Calculated properties

We ran TM on Hg₅S₃Se₂(100) surface in C2 (d_slab = 18.9 Å) (remark: doubtful: it includes the strain energy of another functional's geometry) and found that its surface energy σ is 0.25 J m-2.
When Hf₆InN(11-20) surface in R-3 (d_slab = 8.4 Å) is calculated with HSE06 (remark: doubtful: it includes the strain energy of another functional's geometry), the surface energy σ is 2.05 J m-2.